Calculated properties

1. Y6Bi17NiO36 (P1): r2SCAN (remark: the magnetic order is undecided) magnetic moment per atom 0.05 μB/atom
2. ScZn8Si7Sb16 (I-4): HSEsol magnetic moment per atom 0.00 μB/atom